DFT results

Lu4CoGe8 in Pmm2 was studied in r2SCAN, where its calculated density equals 9.00 g/cm³, its ΔE vs. competing phases equals 21 meV per atom, its crystal binding energy relative to isolated atoms equals 4.65 eV/atom and its density of states at the Fermi level equals 0.37 per eV per atom. CuZn2AlSe4 in Pmn21 was studied in r2SCAN, where its calculated density equals 5.02 g/cm³, its ΔE vs. competing phases equals 5 meV per atom and its crystal binding energy relative to isolated atoms equals 3.36 eV/atom. monoclinic In$_3$Se$_2$S$_2$ in C2/m, no. 12 was studied in r2SCAN, where its calculated density equals 5.60 g/cm³, its ΔE vs. competing phases equals 54 meV per atom and its density of states at the Fermi level equals 0.17 per eV per atom. tetragonal Hf$_3$ZrZnGa$_{11}$ in P4mm, no. 99 was studied in r2SCAN, where its calculated density equals 9.06 g/cm³, its ΔE vs. competing phases equals 13 meV per atom, its crystal binding energy relative to isolated atoms equals 4.02 eV/atom and its density of states at the Fermi level equals 0.22 per eV per atom. hexagonal Ti$_6$Bi$_2$P in P$\bar{6}$2m, no. 189 was studied in r2SCAN, where its calculated density equals 7.46 g/cm³, its ΔE vs. competing phases equals -1 meV per atom, its crystal binding energy relative to isolated atoms equals 4.56 eV/atom and its density of states at the Fermi level equals 0.91 per eV per atom. Ho2Th in R-3m was studied in r2SCAN, where its calculated density equals 9.96 g/cm³, its ΔE vs. competing phases equals -6 meV per atom and its density of states at the Fermi level equals 1.059 per eV per atom. Within r2SCAN, rhombohedral Li$_3$AuBi in R3m, no. 160 is found to have a calculated density of 7.57 g/cm³, a ΔE vs. competing phases of 110 meV per atom, a crystal binding energy relative to isolated atoms of 2.53 eV/atom and a density of states at the Fermi level of 0.29 per eV per atom. Within r2SCAN, orthorhombic Ba$_2$InGaO$_5$ in Imma, no. 74 is found to have a calculated density of 6.33 g/cm³, a ΔE vs. competing phases of -27 meV per atom and a crystal binding energy relative to isolated atoms of 5.09 eV/atom. Within r2SCAN, tetragonal MgCr$_2$B$_2$ in I4/mmm, no. 139 is found to have a calculated density of 4.42 g/cm³, a ΔE vs. competing phases of 386 meV per atom, a crystal binding energy relative to isolated atoms of 4.17 eV/atom and a density of states at the Fermi level of 0.46 per eV per atom. Within r2SCAN, triclinic Fe$_{13}$Ge$_2$ in P$\bar{1}$, no. 2 is found to have a calculated density of 8.07 g/cm³, a ΔE vs. competing phases of 11 meV per atom, a crystal binding energy relative to isolated atoms of 4.61 eV/atom and a density of states at the Fermi level of 0.51 per eV per atom. hexagonal ordered Zr$_{0.25}$Ti$_{0.75}$ in P6$_3$/mmc, no. 194 was studied in r2SCAN, where its calculated density equals 5.17 g/cm³, its ΔE vs. competing phases equals 45 meV per atom, its crystal binding energy relative to isolated atoms equals 4.89 eV/atom and its density of states at the Fermi level equals 1.00 per eV per atom. hexagonal Mg$_2$Al in P6$_3$/mmc, no. 194 was studied in r2SCAN, where its calculated density equals 2.05 g/cm³, its ΔE vs. competing phases equals 76 meV per atom, its crystal binding energy relative to isolated atoms equals 2.28 eV/atom and its density of states at the Fermi level equals 0.41 per eV per atom. Within r2SCAN+rVV10, trigonal Ge$_2$As$_2$Te$_5$ in P$\bar{3}$m1, no. 164 is found to have a calculated density of 6.31 g/cm³, a ΔE vs. competing phases of 30 meV per atom and a crystal binding energy relative to isolated atoms of 2.98 eV/atom. Experiment gives Ge2As2Te5 (P-3m1) a density of 6.3 g/cm³ (trigonal, X-ray density). Within r2SCAN+U, σ-Ni$_2$P$_2$O$_7$ is found to have a calculated density of 4.23 g/cm³ and a ΔE vs. competing phases of -12 meV per atom. As measured, Ni2P2O7 (β, C2/m) has a density of 4.1698 g/cm³ (single crystal, 853 K, X-ray density, high-temperature Weissenberg X-ray). TiNiH3 in Cmcm was studied in r2SCAN, where its calculated density equals 5.35 g/cm³, its ΔE vs. competing phases equals -11 meV per atom, its crystal binding energy relative to isolated atoms equals 3.62 eV/atom and its density of states at the Fermi level equals 0.32 per eV per atom. orthorhombic Mn$_5$Ge in Cmmm, no. 65 was studied in r2SCAN, where its calculated density equals 6.90 g/cm³, its ΔE vs. competing phases equals 23 meV per atom, its crystal binding energy relative to isolated atoms equals 3.42 eV/atom and its density of states at the Fermi level equals 0.66 per eV per atom. Within r2SCAN, orthorhombic TbMoB$_4$ in Pbam, no. 55 is found to have a calculated density of 7.76 g/cm³ and a ΔE vs. competing phases of -42 meV per atom. orthorhombic LiNb$_6$Cl$_{19}$ in Pmma, no. 51 was studied in r2SCAN+rVV10, where its calculated density equals 3.38 g/cm³, its ΔE vs. competing phases equals -16 meV per atom and its crystal binding energy relative to isolated atoms equals 4.28 eV/atom. orthorhombic BaV$_{10}$O$_{15}$ in Cmce, no. 64 was studied in r2SCAN+U, where its calculated density equals 5.24 g/cm³ and its ΔE vs. competing phases equals -23 meV per atom. Within r2SCAN+rVV10, monoclinic ZrSeS in P2$_1$/m, no. 11 is found to have a calculated density of 4.59 g/cm³, a ΔE vs. competing phases of 2 meV per atom and a crystal binding energy relative to isolated atoms of 5.60 eV/atom. tetragonal ordered Cd$_{0.5}$Zn$_{0.5}$Te in I$\bar{4}$2d, no. 122 was studied in r2SCAN, where its calculated density equals 5.67 g/cm³, its ΔE vs. competing phases equals 5 meV per atom and its crystal binding energy relative to isolated atoms equals 2.33 eV/atom. Within r2SCAN, trigonal Gd$_3$As$_2$Te in P$\bar{3}$m1, no. 164 is found to have a calculated density of 7.67 g/cm³, a ΔE vs. competing phases of -9 meV per atom, a crystal binding energy relative to isolated atoms of 5.09 eV/atom and a density of states at the Fermi level of 0.30 per eV per atom. orthorhombic Li$_3$Ni$_4$Cu in Pmna, no. 53 was studied in r2SCAN, where its calculated density equals 6.10 g/cm³, its ΔE vs. competing phases equals 41 meV per atom, its crystal binding energy relative to isolated atoms equals 3.36 eV/atom and its density of states at the Fermi level equals 0.58 per eV per atom. tetragonal Cs$_2$VP$_4$O$_{13}$ in I4mm, no. 107 was studied in r2SCAN+U, where its calculated density equals 3.07 g/cm³ and its ΔE vs. competing phases equals 28 meV per atom.